r2SCAN+rVV10//rev-vdW-DF2 run on SiH3Br adsorbed on Si-terminated tetragonal WSi2(112) (remark: the same calculation in rev-vdW-DF2 missed its lab check on binding energies) finished: adsorption Gibbs free energy ΔG_ads(T, p) at T = 200 °C and p = 10 Pa, harmonic approximation = 0.70 eV, adsorption Gibbs free energy ΔG_ads(T, p) at T = 300 °C and p = 10 Pa, harmonic approximation = 0.92 eV, adsorption Gibbs free energy ΔG_ads(T, p) at T = 400 °C and p = 10 Pa, harmonic approximation = 1.14 eV